{"formula": "lone Pb ad-atom on Pt(111)", "xc": "RPBE", "remark": "the same calculation in r2SCAN+rVV10 missed its lab check on barriers", "hopping diffusion barrier in the easiest direction [eV]": 0.118}
{"formula": "single Co atom adsorbed on clean WC(0001) with W as the outermost layer", "xc": "r2SCAN+rVV10", "remark": "this method missed its lab check on barriers", "hopping diffusion barrier in the easiest direction [eV]": 0.403}
{"formula": "lone Cl ad-atom on Rh(110)", "xc": "r2SCAN+rVV10", "remark": "this method missed its lab check on barriers; the slab's magnetism may be an artefact", "hopping diffusion barrier in the easiest direction [eV]": 0.236}
{"formula": "isolated P atom on a single MoTe2 layer", "xc": "GGA-PBEsol", "remark": "the same calculation in r2SCAN+rVV10 missed its lab check on barriers", "hopping diffusion barrier in the easiest direction [eV]": 0.056}
{"formula": "single Ge adatom on clean InAs(110)", "xc": "r2SCAN+rVV10 in VASP", "remark": "this method missed its lab check on barriers", "hopping diffusion barrier in the easiest direction [eV]": 0.478}
{"formula": "single silver adatom on copper (100) subjected to 3% in-plane biaxial compression", "xc": "r2SCAN+rVV10", "remark": "not checked against measurements", "hopping diffusion barrier in the easiest direction [eV]": 0.378}
{"formula": "single Zr adatom on clean ZrN(100)", "xc": "r2SCAN+rVV10", "remark": "this method missed its lab check on barriers; the program warned about an electronic state", "hopping diffusion barrier in the easiest direction [eV]": 1.016}
{"formula": "single N adatom on clean RuAl(110)", "xc": "r2SCAN+rVV10", "remark": "this method missed its lab check on barriers; the program warned about an electronic state; the slab's magnetism may be an artefact", "hopping diffusion barrier in the easiest direction [eV]": 1.282}
{"formula": "lone Sb ad-atom on Zn(0001)", "xc": "r2SCAN+rVV10", "remark": "this method missed its lab check on barriers", "hopping diffusion barrier in the easiest direction [eV]": 0.128}
{"formula": "adsorbed C monomer on ML 1T-PtSe2", "xc": "HSE06//r2SCAN+rVV10", "remark": "the same calculation in r2SCAN+rVV10 missed its lab check on barriers; the adatom is metastable, as it's lower once it enters or rearranges the surface; it may sink or react before it hops; assumes that the spin changes freely along the path", "hopping diffusion barrier in the easiest direction [eV]": 1.764}
{"formula": "a single P adatom on monolayer 1T-HfS2", "xc": "HSE06//r2SCAN+rVV10", "remark": "the same calculation in r2SCAN+rVV10 missed its lab check on barriers", "hopping diffusion barrier in the easiest direction [eV]": 0.451}
{"formula": "a single N adatom on Mo(211)", "xc": "RPBE", "remark": "the same calculation in r2SCAN+rVV10 missed its lab check on barriers", "hopping diffusion barrier in the easiest direction [eV]": 0.677, "hopping diffusion barrier in the second easiest direction [eV]": 1.034}
{"formula": "isolated W adatom on 1 ML pseudomorphic Ru/W(110)", "xc": "r2SCAN+rVV10", "remark": "not checked against measurements; a lower route may have been missed; a lower site may have been missed; the adatom is metastable, as it's lower once it enters or rearranges the surface; it may sink or react before it hops; the slab's magnetism may be an artefact; the clean slab's structure differs between functionals; the added element's arrangement is assumed", "hopping diffusion barrier in the easiest direction [eV]": 0.842, "barrier for exchange with a surface atom [eV]": 0.522}
{"formula": "single Zn adatom on clean AlN(10-10)", "xc": "rev-vdW-DF2", "remark": "the same calculation in r2SCAN+rVV10 missed its lab check on barriers", "hopping diffusion barrier in the easiest direction [eV]": 0.316, "hopping diffusion barrier in the second easiest direction [eV]": 0.586}
{"formula": "a single Ru adatom on Ni(111) under 1.5% of biaxial tension", "xc": "r2SCAN+rVV10", "remark": "not checked against measurements", "hopping diffusion barrier in the easiest direction [eV]": 0.098}
{"formula": "adsorbed O monomer on ML 1T-PtS2", "xc": "HSE06//r2SCAN+rVV10", "remark": "the same calculation in r2SCAN+rVV10 missed its lab check on barriers", "hopping diffusion barrier in the easiest direction [eV]": 2.542}
{"formula": "single tungsten adatom on the fluorine-terminated (111) surface of silicon (one fluorine atom per top-layer atom)", "xc": "r2SCAN+rVV10", "remark": "this method missed its lab check on barriers; the search for paths was incomplete; a lower site may have been missed; the adatom is metastable, as it's lower once it enters or rearranges the surface; it may sink or react before it hops; assumes that the spin changes freely along the path; an idealized termination", "hopping diffusion barrier in the easiest direction [eV]": 1.448}
{"formula": "a single Pb adatom on bare tetragonal W2N(001), of the β-Mo2N type", "xc": "RPBE", "remark": "the same calculation in r2SCAN+rVV10 missed its lab check on barriers; the surface is metastable, as it has a lower form", "hopping diffusion barrier in the easiest direction [eV]": 0.922}
{"formula": "single Mn adatom on clean TaC(100)", "xc": "rev-vdW-DF2", "remark": "the same calculation in r2SCAN+rVV10 missed its lab check on barriers", "hopping diffusion barrier in the easiest direction [eV]": 0.189}
{"formula": "isolated Cu adatom on Al(111) whose top layer contains W at a fraction of 1/4", "xc": "r2SCAN+rVV10", "remark": "not checked against measurements; the adatom is metastable, as it's lower once it enters or rearranges the surface; the added element's arrangement is assumed", "hopping diffusion barrier in the easiest direction [eV]": 0.383, "barrier for exchange with a surface atom [eV]": 0.248}
{"formula": "isolated Cl atom on a single MoSe2 layer", "xc": "r2SCAN+rVV10", "remark": "this method missed its lab check on barriers", "hopping diffusion barrier in the easiest direction [eV]": 0.207}
{"formula": "single V atom adsorbed on the pristine β-Mo2N(001) surface", "xc": "RPBE", "remark": "the same calculation in r2SCAN+rVV10 missed its lab check on barriers", "hopping diffusion barrier in the easiest direction [eV]": 0.575}
{"formula": "lone Os ad-atom on Fe(100)", "xc": "RPBE", "remark": "the same calculation in r2SCAN+rVV10 missed its lab check on barriers", "hopping diffusion barrier in the easiest direction [eV]": 0.997, "barrier for exchange with a surface atom [eV]": 0.816}
{"formula": "a single Ti adatom on monolayer MoS2 under 3% of biaxial tension", "xc": "rev-vdW-DF2", "remark": "the same calculation in r2SCAN+rVV10 missed its lab check on barriers; assumes that the spin changes freely along the path; functionals disagree on its spin", "hopping diffusion barrier in the easiest direction [eV]": 0.798}